Calculated properties

| crystal | space group | case | theory | remark | result |
|---|---|---|---|---|---|
| gallium-doped Al₀.₆₇Sc₀.₃₃N, rocksalt phase, doping level 25% of cation sites | - | zero external stress, random alloy modelled by one Al₂₀Sc₁₆Ga₁₂N₄₈ SQS | HSE06 on r²SCAN+rVV10 geometries | not checked against measurements | valence band top measured from that of the wurtzite phase, using anion alignment 0.91 eV; conduction-band offset relative to the wurtzite phase, aligned at the anions -0.80 eV |
| Ta-N bond-breaking reaction in wet etching of an oxidized tantalum nitride surface (modeled as the cluster TaO(OH)₂-NHTaO(OH)₂) by aqueous HF₂⁻ | - | microsolvated by 3 extra waters, 1 mol/L etchant, metal binds the entering ligand first | B3LYP-D4/C-PCM | this method missed its lab check; the metal has fewer neighbors than in many solids, so may react far more easily than its film; the metal may hold too few waters; ωB97M-V's barriers on metals are below measured ones; forms with a further bridge, which can be much lower, were left out | free energy rise between the two structures that determine the ωB97M-V barrier (25 °C) 31.5 kJ/mol |
| amorphous Ga2O3 | - | Ga atom (neighbours O at 1.85, 1.89, 1.93 and 1.97 Å; nearest metal Ga at 2.87 Å; 2.0 Å from the defect) at an O vacancy (charge +1; the missing O was bonded to 3 Ga; nearest metals Ga at 1.7 Å, Ga at 2.0 Å, Ga at 2.3 Å, Ga at 3.1 Å and Ga at 3.6 Å) | HSE06 on r²SCAN geometries | not checked against measurements; a learned potential made the glass; this method's Ga and In couplings were 30 to 70% too small in two measured radicals; the isotropic part lacks core polarization; this form is never the stable one in HSE06 | isotropic hyperfine parameter for ⁶⁹Ga 238 MHz; principal ⁶⁹Ga hyperfine coupling constant of smallest magnitude 220 MHz; principal ⁶⁹Ga hyperfine coupling constant of intermediate magnitude 223 MHz; ⁶⁹Ga HFC tensor principal value of greatest magnitude 271 MHz |
| 2H-MoSe₂ (P63/mmc) with a substitutional As_Se density of 6.7×10²⁰ cm⁻³ (2.08% of the Se sublattice) | - | ordered uncharged dopants in a bulk layered crystal, r2SCAN+rVV10-optimized lattice of the undoped material, spin-orbit effects ignored | TASK on r²SCAN+rVV10 geometries | not checked against measurements; the sampled k-points may miss some valleys | penetration of the Fermi level into the valence band 0.277 eV; EC − EF 1.435 eV |
| reaction CH3C(CH2)CH2* → tmm* + H* on Mo/N-terminated β-Mo2N(001) | - | tmm: trimethylenemethane | harmonic transition-state theory on RPBE//rev-vdW-DF2 | the program warned about an electronic state | log10 of the site-normalized backward rate constant in s⁻¹ at unit coverages, 300 °C 5.5 |
| reaction Al(CH3CH(CH2)CH3)2* + ScCp2Cl* → Al(CH3CH(CH2)CH3)2Cl* + ScCp2* on Al/Sc-terminated Al3Sc(111) | - | - | RPBE//rev-vdW-DF2 | this method puts whole depositions too far uphill | ΔrE for separately adsorbed species 0.60 eV |
| Sr1 Tl2 | P6₃/mmc | r²SCAN geometry | HSE06 + Boltzmann transport with a constant mean free path | the same calculation in r2SCAN missed its lab check | apparent carrier density 1/(e·abs(⟨RH⟩)) at 295 K 0.218 ×10²² cm⁻³; Hall mobility at 295 K normalized to a 1 nm mean free path 6.35 cm²/(V s) |
| OH-covered wurtzite CoO(0001) (5.7 bridging OH/nm²) as a model for the native oxide on Co | - | reaction Ru(tmm)(CO)3 → C7H5O3Ru* + H* (by C-H scission, and then H2O leaves to the gas; Ru(tmm)(CO)3 = tricarbonyl(trimethylenemethane)ruthenium) at a full inhibitor layer of acetylacetone (enol) (bound by Hacac + OH* → C5H7O2* + H2O; 2.8 per nm²), 1.40 nm² supercell, gas pressure 10 Pa | transition-state theory on rev-vdW-DF2//r²SCAN+rVV10 | not checked against measurements; this method nearly closes the oxide's gap; with estimated vibrations | log10[k(250 °C)/s⁻¹] for the adsorbed precursor state reacting -6.7 |